Simulation summary

rhombohedral Ag2Cu3 (R-3m, #166), +2.25% [1-100]/[0001] shear strain | r2SCAN | density of states within about 0.2 eV of the Fermi level 0.272 states/eV per atom | energy relative to the unstrained cell 0.767 meV/atom | shear stress 0.701 GPa
rhombohedral GeSi4C4Sn (R3m, #160), -0.8% (0001) biaxial strain | PBE | density of states within about 0.2 eV of the Fermi level 0.131 states/eV per atom | mean in-plane stress, positive in tension -2.589 GPa
monoclinic TiMoH (Cm, #8) | PBE+D2 | density of states within about 0.2 eV of the Fermi level 0.748 states/eV per atom | mean Fermi velocity 3.429 10⁵ m/s
orthorhombic SnHg2Se2Te (Immm, #71) | PBEsol | density of states within about 0.2 eV of the Fermi level 0.259 states/eV per atom
monoclinic Ti4CN3 (C2/m, #12), under uniaxial strain of -0.8% in the [100] direction | PBEsol | density of states within about 0.2 eV of the Fermi level 0.361 states/eV per atom | energy relative to the unstrained cell 0.924 meV/atom | uniaxial stress, positive in tension -3.726 GPa
Heusler MnCo2Sb | PBE (remark: doubtful) | density of states within about 0.2 eV of the Fermi level 0.304 states/eV per atom | spin polarisation near the Fermi level 50.68 %
hexagonal ordered NiSe0.5Te0.5 (P-6m2, #187) | LDA | density of states within about 0.2 eV of the Fermi level 0.602 states/eV per atom | mean Fermi velocity 4.455 10⁵ m/s
rhombohedral ordered Ta0.5Nb0.5B (R-3m, #166), at the lattice parameters of TaWB2 | PBE | density of states within about 0.2 eV of the Fermi level 0.191 states/eV per atom | mean Fermi velocity 6.225 10⁵ m/s
tetragonal MnCu3N (P4/mmm, #123) | r2SCAN (remark: not the ground state) | density of states within about 0.2 eV of the Fermi level 0.279 states/eV per atom | spin polarisation near the Fermi level -53.54 % | largest spin moment on one atom 3.431 μB
trigonal MnVSb2 (P-3m1, #164) | PBEsol | density of states within about 0.2 eV of the Fermi level 0.919 states/eV per atom | mean Fermi velocity 2.290 10⁵ m/s | spin polarisation near the Fermi level 36.54 % | largest spin moment on one atom 2.999 μB
CeTe3 (cerium tritelluride), isolated sheet, in-plane ε_xx = ε_yy = +2% | PBE (remark: doubtful) | density of states within about 0.2 eV of the Fermi level 1.596 states/eV per atom | spin polarisation near the Fermi level 80.63 %
orthorhombic Ni5AgSn2 (Amm2, #38), P = 5 GPa | PBE | density of states within about 0.2 eV of the Fermi level 0.571 states/eV per atom
trigonal Sn3Se4Te2 (P-3m1, #164) | LDA | density of states within about 0.2 eV of the Fermi level 0.291 states/eV per atom
tetragonal CuGaSe2 (copper gallium selenide) (P4/mmm, #123), under uniaxial strain of -3% in the [001] direction | PBEsol | density of states within about 0.2 eV of the Fermi level 0.390 states/eV per atom | mean Fermi velocity 7.556 10⁵ m/s | energy relative to the unstrained cell 11.09 meV/atom
Zn4ZrSb2As2 (P4/mmm) | PBEsol | density of states within about 0.2 eV of the Fermi level 0.293 states/eV per atom | shear modulus (Hill average) 29.69 GPa | Young's modulus (Hill average) 78.03 GPa | elastic constant C11 114.1 GPa | elastic constant C12 39.70 GPa | elastic constant C13 43.43 GPa
TiVS4, isolated sheet, at the lattice parameters of HfVS4 | LDA | density of states within about 0.2 eV of the Fermi level 0.599 states/eV per atom | spin polarisation near the Fermi level 86.75 % | largest spin moment on one atom 0.944 μB